Mg6In2Ga (space group C2/m)
functional: r2SCAN meta-GGA
mean Bader charge (Mg): 1.25 e
mean Bader charge (In): -2.62 e
mean Bader charge (Ga): -2.19 e